Computed values

crystal & case & theory & minimum adsorbate–surface O–Ru distance [Å] & maximum C–C bond distance in the adsorbate [Å] & d(C–O) in the adsorbate [Å] \\
\hline
CH$_3$CH(CH$_3$)OH adsorbed on the (0001) face of ruthenium with an existing adlayer of 1.9 EtCp/nm² & slab area 1.59 × 10⁻¹⁴ cm² per cell & rev-vdW-DF2 & 2.37 & 1.52 & 1.46 \\